DFT results

Task: estimate the evGW0@r²SCAN result for FNS [P$\bar{4}$2$_1$c, no. 114] (under 3 GPa).
Answer: computed min. direct gap 6.316 eV and median ħω of optical transitions 11.98 eV

Task: estimate the M08-SO result for CsLi$_2$O$_4$RbSi [P$\bar{1}$, no. 2].
Answer: computed min. direct gap 8.328 eV

Task: estimate the r²SCAN+D3(BJ) result for C$_{12}$H$_4$N$_2$O$_2$ [P$\bar{1}$, no. 2].
Answer: computed min. direct gap 0.286 eV

Q: What does DD-r²SCANH give for HfNi$_2$Si$_2$Ti [R3m, no. 160] ((0001) in-plane biaxial strain of -0.5%)?
A: The computed min. direct gap is 1.429 eV.

Q: What does DD-PBE0 give for FIrSe [P3m1, no. 156]?
A: The computed min. direct gap is 2.569 eV.

Task: estimate the PBE0-1/3 result for As$_3$Ga$_7$P$_4$ [R3m, no. 160] (in the In$_7$P$_4$As$_3$ lattice).
Answer: computed min. direct gap 0.960 eV

In experiments on Al0.2Ga0.8As (alloy, F-43m), the band gap is 1.76 eV (film, low temperature, -400 mV bias, photocurrent onset).
Task: estimate the PBEsol result for AlAs$_5$Ga$_4$ [I$\bar{4}$, no. 82] ((001) in-plane biaxial strain of +1.5%).
Answer: computed min. direct gap 0.476 eV

Q: What does MN12-SX give for C$_3$H$_9$ClPb [P2$_1$/m, no. 11] (under 4 GPa)?
A: The computed min. direct gap is 5.153 eV.

Q: What does r²SCAN give for Ag$_2$HgSe$_2$SiTe$_2$ [Pm, no. 6] (remark: doubtful: the gap is so narrow that the bands may be crossed or inverted)?
A: The computed min. direct gap is 0.109 eV.

Q: What does optB88-vdW give for Ag$_2$CaGeS$_3$Se [P2$_1$, no. 4] (in the SrAg$_2$GeS$_3$Se lattice)?
A: The computed min. direct gap is 0.602 eV.

Task: estimate the PBE0 result for CuPSSi [R3m, no. 160].
Answer: computed min. direct gap 2.520 eV and median ħω of optical transitions 6.279 eV

Task: estimate the r²SCAN result for Al6N2P3As [P3m1] (+2% biaxial strain in the (0001) plane) (remark: doubtful: the gap is so narrow that the bands may be crossed or inverted).
Answer: computed min. direct gap 0.106 eV